| Compound | Case | Method | Alloy formation energy referenced to the corresponding Pt₃Se₅S and Pt₃TeSe₅ sheets [meV/atom] |
|---|---|---|---|
| Pt6TeSe10S | sheet | DFT-PBEsol | -0.237 |